compound & symmetry & theory & remark & harmonic mean of the directional hole effective masses [m₀] \\
\hline
CuAlGaS3Br & Cm & PBEsol & doubtful & 0.934 \\
AgNa$_{2}$LiI$_{4}$ & I-42m & LDA & - & 2.031 \\